Calculated properties

r²SCAN+U gives α-copper(II) orthoarsenate (P2₁/c) an electrons per atom (filled shells, O 2p) of 5.0 and a band centre from the valence band top (filled shells, O 2p) of -2.92 eV.
r2SCAN predicts that Ho₃GaO₆ (Cmc2₁) has an electrons per atom (filled shells, Ho 5d) of 1.2, a band centre from the valence band top (filled shells, Ho 5d) of -2.37 eV, an electrons per atom (filled shells, Ga 4s) of 0.5, a band centre from the valence band top (filled shells, Ga 4s) of -5.19 eV, an electrons per atom (filled shells, Ga 4p) of 0.8 and a band centre from the valence band top (filled shells, Ga 4p) of -3.10 eV.
r2SCAN gives Sr2AgIn8 (P4/mmm) an electrons per atom (filled shells, Ag 4d) of 9.7, a band centre from the Fermi level (filled shells, Ag 4d) of -5.58 eV, an electrons per atom (filled shells, In 5s) of 1.3, a band centre from the Fermi level (filled shells, In 5s) of -5.11 eV, an electrons per atom (filled shells, In 5p) of 2.1 and a band centre from the Fermi level (filled shells, In 5p) of -2.60 eV.
r2SCAN predicts that Ca₈AuP₅ (I-4) has an electrons per atom (filled shells, Au 5d) of 9.9, a band centre from the valence band top (filled shells, Au 5d) of -4.16 eV, an electrons per atom (filled shells, P 3p) of 4.9 and a band centre from the valence band top (filled shells, P 3p) of -1.16 eV.